{"compound": "MoReS4", "system": "2D slab", "method": "PBE", "lowest optical phonon at the zone centre (negative if imaginary) [cm⁻¹]": 109.1}
{"compound": "tetragonal HfSiSe", "space_group": "P4/nmm, #129", "system": "under biaxial strain of -2% in the (001) plane", "method": "PET-OMat-S (machine-learned potential)", "remark": "doubtful: it relaxed to a cell whose proportions differ from the given one's by over 8%", "lowest optical phonon at the zone centre (negative if imaginary) [cm⁻¹]": 70.84}
{"compound": "rock-salt HfC", "system": "under biaxial strain of -3% in the (001) plane", "method": "PET-OMat-S (machine-learned potential)", "lowest optical phonon at the zone centre (negative if imaginary) [cm⁻¹]": 332.1}
{"compound": "orthorhombic HfTaTi2O8", "space_group": "Pmmm, #47", "method": "PET-OMat-S (machine-learned potential)", "lowest optical phonon at the zone centre (negative if imaginary) [cm⁻¹]": -194.1}
{"compound": "NaLi5P2", "space_group": "P3m1", "method": "PBEsol", "lowest optical phonon at the zone centre (negative if imaginary) [cm⁻¹]": 116.2, "mean electronic relative permittivity": 6.920, "long-wavelength refractive index (mean over directions)": 2.631}
{"compound": "sylvanite AuAgTe4", "system": "uniaxially strained by -0.75% along [010]", "method": "PET-OMAD-S+D3(BJ) (machine-learned potential)", "remark": "doubtful: it relaxed to a cell whose proportions differ from the given one's by over 8%", "lowest optical phonon at the zone centre (negative if imaginary) [cm⁻¹]": 44.84}
{"compound": "trigonal GaAl2Sb3", "space_group": "P3m1, #156", "method": "PET-OMat-S (machine-learned potential)", "lowest optical phonon at the zone centre (negative if imaginary) [cm⁻¹]": 43.93}
{"compound": "trigonal ordered Cd0.5Zn0.5Te", "space_group": "P3m1, #156", "method": "PET-OMat-S (machine-learned potential)", "lowest optical phonon at the zone centre (negative if imaginary) [cm⁻¹]": 34.03}
{"compound": "monoclinic ordered In0.25Ga0.5Al0.25Sb", "space_group": "Cm, #8", "method": "PBE", "lowest optical phonon at the zone centre (negative if imaginary) [cm⁻¹]": 33.68}
{"compound": "tetragonal PbTiO3", "space_group": "P4mm", "method": "PBEsol", "lowest optical phonon at the zone centre (negative if imaginary) [cm⁻¹]": 89.33, "mean electronic relative permittivity": 7.186, "long-wavelength refractive index (mean over directions)": 2.681, "birefringence (extraordinary less ordinary index)": -0.109, "experiment": "electronic permittivity 7 (300 K), refractive index 2.75 (tetragonal, at 589 nm)"}
{"compound": "trigonal ordered AlSb0.75As0.25", "space_group": "P3m1, #156", "method": "PET-MAD-S 1.6 (machine-learned potential)", "lowest optical phonon at the zone centre (negative if imaginary) [cm⁻¹]": 44.35}
{"compound": "rhombohedral Sc2O3", "space_group": "R-3c, #167", "system": "uniaxially strained by -2% along [1-100]", "method": "rigid-ion Morse (force field)", "lowest optical phonon at the zone centre (negative if imaginary) [cm⁻¹]": 260.4}
{"compound": "rhombohedral ordered ZnSn0.5Ge0.5O3", "space_group": "R3, #146", "method": "MACE-MPA-0+D3(BJ) (machine-learned potential)", "lowest optical phonon at the zone centre (negative if imaginary) [cm⁻¹]": 113.7}
{"compound": "rhombohedral AgCoO2", "space_group": "R-3m, #166", "method": "PBEsol", "lowest optical phonon at the zone centre (negative if imaginary) [cm⁻¹]": 89.66}
{"compound": "orthorhombic CoPt2Ni", "space_group": "Pmmm, #47", "method": "EAM (force field)", "lowest optical phonon at the zone centre (negative if imaginary) [cm⁻¹]": 72.88}
{"compound": "cubic NaMoS3", "space_group": "Pm-3m, #221", "system": "at 6 GPa", "method": "MACE-MPA-0 (machine-learned potential)", "lowest optical phonon at the zone centre (negative if imaginary) [cm⁻¹]": -140.7}
{"compound": "trigonal Cd3SeTe2", "space_group": "P3m1, #156", "system": "uniaxially strained by -3.6% along [0001]", "method": "PET-MAD-S 1.6 (machine-learned potential)", "lowest optical phonon at the zone centre (negative if imaginary) [cm⁻¹]": 24.17}
{"compound": "rhombohedral ordered Ge0.25Si0.75", "space_group": "R3m, #160", "system": "under biaxial strain of -2.4% in the (0001) plane", "method": "Tersoff (force field)", "lowest optical phonon at the zone centre (negative if imaginary) [cm⁻¹]": 149.9}
{"compound": "GeSe", "system": "2D slab", "method": "r2SCAN", "remark": "doubtful: it relaxed to a cell whose proportions differ from the given one's by over 8%", "lowest optical phonon at the zone centre (negative if imaginary) [cm⁻¹]": 69.05}
{"compound": "hexagonal Laves phase TaCr2", "system": "at 5 GPa", "method": "PBEsol", "lowest optical phonon at the zone centre (negative if imaginary) [cm⁻¹]": 88.30}
{"compound": "rhombohedral ZnGeN2", "space_group": "R3m, #160", "method": "PBE", "lowest optical phonon at the zone centre (negative if imaginary) [cm⁻¹]": 121.9}
{"compound": "trigonal Co3PdPt2", "space_group": "P3m1, #156", "method": "EAM (force field)", "lowest optical phonon at the zone centre (negative if imaginary) [cm⁻¹]": 49.60}
{"compound": "tetragonal rutile SnO2", "system": "under biaxial strain of -1.2% in the (110) plane", "method": "PBE", "lowest optical phonon at the zone centre (negative if imaginary) [cm⁻¹]": 95.77}
{"compound": "In2GaAlP4", "space_group": "Cm", "method": "PBEsol", "lowest optical phonon at the zone centre (negative if imaginary) [cm⁻¹]": 56.20}